Calculated properties

r2SCAN meta-GGA predicts that La₂Rh in R3̄m has a formation energy of -0.60 eV/atom. r2SCAN meta-GGA gives BeLiAgGeS₄ in I4̄ a formation energy of -0.79 eV/atom. PET-OMAD-S+D3(BJ) (machine-learned potential) gives HgGaAlSe₄ in I4̄ a formation energy of -0.53 eV/atom. optB88-vdW gives KAuTe in F4̄3m a formation energy of -0.47 eV/atom. DFT (PBEsol) gives KAgSO₄ in I4̄ a formation energy of -1.41 eV/atom. HSE06 hybrid DFT predicts that CsInBr₃ in Fm3̄m (remark: doubtful: it includes the strain energy of another functional's geometry) has a formation energy of -1.38 eV/atom. r2SCAN meta-GGA gives LiHSe in Ama2 a formation energy of -0.74 eV/atom. HSE06 hybrid DFT gives HgMn₃STe₃ in Amm2 (remark: not the ground state) a formation energy of -0.64 eV/atom.